[DFT-HSE06] triclinic Cs₃KHf₂O₆ [#2]: highest principal lattice thermal conductivity at 300 K from the Peierls–Boltzmann equation with the HSE06 hybrid functional = 1.49 W/mK
[DFT-HSE06] tetragonal TiGeO₄ [#119], temperature: 300: highest principal lattice thermal conductivity at 300 K from the Peierls–Boltzmann equation with the HSE06 hybrid functional = 23.84 W/mK, Tr(κL)/3 of the isotope-pure crystal at 300 K from the phonon Boltzmann equation with HSE06 = 22.11 W/mK, fractional four-phonon scattering rate Γ4/Γ_tot of heat-carrying phonons at 300 K from the HSE06 Boltzmann transport equation (BTE) = 3.7 %, phonon MFP at 50% of cumulative κL at 300 K from the HSE06 Boltzmann transport equation = 48.8 nm, HSE06 lattice thermal conductivity in the a direction at 300 K from the phonon BTE = 23.84 W/mK, BTE-calculated LTC along the b axis at 300 K using HSE06 = 23.84 W/mK
[DFT-HSE06] Aurivillius-phase SrBi₂Ta₂O₉ [#36]: highest principal lattice thermal conductivity at 300 K from the Peierls–Boltzmann equation with the HSE06 hybrid functional = 2.22 W/mK
[DFT-HSE06] tetragonal Be₂SeS [#122], temperature: 300: highest principal lattice thermal conductivity at 300 K from the Peierls–Boltzmann equation with the HSE06 hybrid functional = 65.07 W/mK, Tr(κL)/3 of the isotope-pure crystal at 300 K from the phonon Boltzmann equation with HSE06 = 74.59 W/mK, fractional four-phonon scattering rate Γ4/Γ_tot of heat-carrying phonons at 300 K from the HSE06 Boltzmann transport equation (BTE) = 3.5 %, phonon MFP at 50% of cumulative κL at 300 K from the HSE06 Boltzmann transport equation = 275.6 nm, HSE06 lattice thermal conductivity in the a direction at 300 K from the phonon BTE = 57.12 W/mK, BTE-calculated LTC along the b axis at 300 K using HSE06 = 57.12 W/mK